Computed values

[revPBE] monoclinic Zn6SeSTe4 (C2) (remark: doubtful: it includes the strain energy of another functional's geometry): enthalpy of mixing ΔH_mix from the C222 end members Zn3SeTe2 and Zn3STe2 = 0.010 meV/atom